Computed values

With DFT-r2SCAN, we obtain for the (10-10) facet of ZrAgAl [P-6m2, hexagonal] (terminated by Ag over Al and, on the other side, terminated by Zr over Al) a mean specific surface energy of 1.86 J m-2 and a mean tensile surface stress averaged over in-plane directions of 1.1 N/m.
With DFT-r2SCAN, we obtain for the (100) facet of La3Sn [Pm-3m, cubic] (terminated by 2 La over LaSn and, on the other side, terminated by LaSn over 2 La) a mean specific surface energy of 0.79 J m-2 and a mean tensile surface stress averaged over in-plane directions of 1.4 N/m.
With DFT-r2SCAN, we obtain for the (110) facet of Y2Co3Si5 [C2/c, monoclinic] (terminated by Si over 2 Co and, on the other side, terminated by Y over Si) a mean specific surface energy of 1.92 J m-2 and a mean tensile surface stress averaged over in-plane directions of 1.1 N/m.
With DFT-r2SCAN, we obtain for the (110) facet of Ba4Y2Cu5FeO14 [Cmmm, orthorhombic] (terminated by half a layer of Ba over O, O and YCu and, on the other side, terminated by half a layer of Ba over CuO and O) a mean specific surface energy of 1.13 J m-2 and a mean tensile surface stress averaged over in-plane directions of 1.7 N/m.
Calculations on the (111) facet of Ni2TiAl [Fm-3m, cubic] (terminated by Ni over Al and, on the other side, terminated by Ti over Ni) with DFT-r2SCAN yield a mean specific surface energy of 2.32 J m-2 and a mean tensile surface stress averaged over in-plane directions of 2.3 N/m.
With DFT-r2SCAN, we obtain for the (001) facet of Ca2AlTaO6 [P2_1/c, monoclinic] (terminated by 2 O over AlTa and, on the other side, terminated by Ca2O2 over 2 O) a mean specific surface energy of 1.47 J m-2, an occupied surface-state energy relative to the VBM of 1.11 eV and a mean tensile surface stress averaged over in-plane directions of 1.9 N/m.
Calculations on the (100) facet of ScZr2 [Cmcm, orthorhombic] (terminated by Sc over Zr and, on the other side, terminated by Zr over Zr) with DFT-r2SCAN yield a mean specific surface energy of 1.51 J m-2 and a mean tensile surface stress averaged over in-plane directions of 2.3 N/m.
With DFT-r2SCAN, we obtain for the (001) facet of orthorhombic W2C (terminated by W over W and, on the other side, terminated by C over W) a mean specific surface energy of 3.37 J m-2 and a mean tensile surface stress averaged over in-plane directions of 3.2 N/m.
Calculations on the (001) facet of ordered La3IrTe0.5Se1.5 [C2/m, monoclinic] (terminated by Te over La and, on the other side, terminated by La over Se) with r2SCAN+rVV10 yield a mean specific surface energy of 1.02 J m-2 and a mean tensile surface stress averaged over in-plane directions of 0.4 N/m.
Calculations on the (100) surface of BaLa2In2O7 [P42/mnm] (ending in half a plane of O over 2 O) with DFT-r2SCAN yield a mean specific surface energy of 1.14 J m-2, an unoccupied surface-state depth (Ec − Ess) of 0.57 eV and a mean tensile surface stress averaged over in-plane directions of 0.4 N/m.
Calculations on the (110) surface of Bi3RhO7 [C2221] (ending in half a plane of O over 2 O and 2 Bi and, on the other side, ending in half a plane of O over 3 O) with DFT-r2SCAN yield a mean specific surface energy of 0.68 J m-2 and a mean tensile surface stress averaged over in-plane directions of 0.3 N/m.
With DFT-r2SCAN, we obtain for the (0001) facet of Dy3CuGeS7 [P6_3, hexagonal] (terminated by S over 3 Dy and, on the other side, terminated by Ge over 3 S) a mean specific surface energy of 0.79 J m-2 and a mean tensile surface stress averaged over in-plane directions of 1.2 N/m.
Calculations on the (10-10) surface of HfZrN [P3m1] (ending in Zr over N and, on the other side, ending in Hf over N) with DFT-r2SCAN yield a mean specific surface energy of 2.45 J m-2 and a mean tensile surface stress averaged over in-plane directions of 2.5 N/m.
Calculations on the (11-21) facet of Sc3AuGa5 [P-62m, hexagonal] (terminated by 2 Ga over 2 Sc and, on the other side, terminated by AuGa over Sc) with DFT-r2SCAN yield a mean specific surface energy of 1.17 J m-2 and a mean tensile surface stress averaged over in-plane directions of 2.0 N/m.
With DFT-r2SCAN, we obtain for the (110) facet of Tb2Ni2Sn [P4/mbm, tetragonal] (terminated by Tb over 2 Sn and, on the other side, terminated by Ni over Tb2Ni2) a mean specific surface energy of 1.33 J m-2 and a mean tensile surface stress averaged over in-plane directions of 0.8 N/m.
Calculations on the (100) facet of TbCo2In [Pmma, orthorhombic] (terminated by TbCoIn over Co and, on the other side, terminated by Co over TbCoIn) with DFT-r2SCAN yield a mean specific surface energy of 1.48 J m-2 and a mean tensile surface stress averaged over in-plane directions of 2.1 N/m.